Computed values

| Crystal | Space group | Case | Theory | Remark | Result |
|---|---|---|---|---|---|
| gas-phase EI fragmentation CH2Cl2 + e⁻ → [CH2Cl]⁺ + Cl + 2e⁻ | - | - | CCSD(T)//ωB97X-D3(BJ) | - | 0 K thermochemical threshold energy 12.02 eV |
| an adlayer of CH3O on Si-terminated C54-TiSi2(111) | - | 1.36 nm² cell | rev-vdW-DF2 | not checked against measurements; the surface itself rearranges | coverage-dependent average formation energy per adsorbate, θ = 2.9 nm⁻², relative to CH4, H2O and H2 in the gas phase -0.05 eV; coverage-dependent average formation energy per adsorbate, θ = 5.9 nm⁻², relative to CH4, H2O and H2 in the gas phase -0.01 eV; coverage-dependent average formation energy per adsorbate, θ = 7.3 nm⁻², relative to CH4, H2O and H2 in the gas phase 0.04 eV; coverage-dependent average formation energy per adsorbate, θ = 8.1 nm⁻², relative to CH4, H2O and H2 in the gas phase 0.06 eV; coverage-dependent average formation energy per adsorbate, θ = 8.8 nm⁻², relative to CH4, H2O and H2 in the gas phase 0.09 eV |
| GaEt3 adsorbed on bare α-Al2O3(0001) | - | coverage 0.73 per nm², intact | rev-vdW-DF2//r²SCAN+rVV10 | not checked against measurements; at best metastable, as a reacted form is lower in r2SCAN+rVV10 | adsorption energy (negative if bound) -1.85 eV |
| wurtzite GaN | P63mc | interstitial H next to interstitial N, charge 0, C1 symmetry, local vibrational mode: the 3rd highest of 8, a bend or wag of H across its bond to N | RPBE at r²SCAN's lattice | - | ν_harm 1103 1/cm |
| amorphous oxide with a metal composition of In:Ga:Zn = 1:3:2 | - | Zn atom (neighbours O at 1.89, 1.94 and 1.99 Å; H at 1.68 Å; nearest metal Ga at 3.16 Å; 1.68 Å from the defect) at an O vacancy holding one H (charge 0; as H on metal; the missing O was bonded to 2 Ga and 1 Zn; nearest metals Ga at 1.6 Å, Ga at 1.9 Å, Zn at 2.2 Å, Ga at 3.2 Å and Ga at 3.3 Å) | HSE06 on r²SCAN geometries | a learned potential made the glass; this form is never the stable one in HSE06 | spin-up minus spin-down s-electron count in the atomic PAW sphere 0.018 electrons; p-orbital spin population in the atom's PAW sphere 0.027 electrons; spin-up minus spin-down d occupation in the atom's PAW sphere 0.011 electrons |
| pristine W(110) | - | ordered monolayer of the thiol C10H5F17S (R-SH → RS* + ½ H2, R = 1H,1H,2H,2H-perfluorodecyl), 3.54 molecules per nm², 1 per cell | rev-vdW-DF2 | this kind of calculation missed its lab check | SAM thickness (uncoated surface's top atom to molecules' top atom, H atoms excluded) 14.5 Å |
| amorphous La2O3 film on amorphous SiO2 | - | mean line of the regular Si atoms inside the amorphous SiO2 in a stack | HSE06 ΔSCF | one small model of the interface | Si 2p core-level binding energy referenced to the a-La2O3 VBM (calibrated against one experimental line) 101.71 eV |
| hydrogen-covered silicon (001)-2×1 surface with its in-plane lattice parameter changed by +1.5% | - | reaction Ge2H6(g) + H* → GeH3* + GeH4(g) (exchange with a surface group; the molecule's Ge atom gives one of its own H atoms to the leaving group, and takes the surface's) at a surface Si atom, 2.44 nm² cell | transition-state theory on rev-vdW-DF2//r²SCAN+rVV10 | not checked against measurements | log₁₀ of the rate of crossing the barrier from the gas, per free site, in s⁻¹, at p = 1 Torr and T = 400 °C -5.2; log₁₀ of the rate of crossing the barrier from the gas, per free site, in s⁻¹, at p = 1 Torr and T = 600 °C -3.2; log₁₀ of the rate of crossing the barrier from the gas, per free site, in s⁻¹, at p = 1 Torr and T = 800 °C -1.9; log₁₀ of the rate of crossing the barrier from the gas, per free site, in s⁻¹, at p = 1 Torr and T = 1000 °C -0.9; log k (base 10, s⁻¹) referenced to the adsorbed state, T = 400 °C 3.3; log k (base 10, s⁻¹) referenced to the adsorbed state, T = 600 °C 5.8 |